Simulation summary

crystal, symmetry, system, theory, result
EuY2O4, Fd-3m, "temperature: 300, grain: 20", "Boltzmann equation in PET-OMat, on a structure that the potential relaxed and DFT didn't", "average phonon broadening relative to mode frequency at room temperature from the BTE with a machine-learning force field 1.79 %; fractional contribution of the wave-like channel to κph at room temperature from the BTE using a machine-learning potential (MLP) 4.66 %; proportion of heat-carrying phonon scattering due to 4-phonon interactions at room temperature (Peierls-Boltzmann equation, machine-learning force field) 5.6 %; Λ50 at room temperature (phonon BTE, MLIP) 49.8 nm"
SrMnSeO6, P312, -, r2SCAN+U, theoretical density 4.67 g/cm3; energy above the convex hull of competing phases 81 meV/atom
Bi2NiO6, P42/mnm, -, HSE06, theoretical bandgap 0.4 eV
Zn3Ti2O7, Cmc21, -, r2SCAN+rVV10, average volume per atom 10 Å^3/atom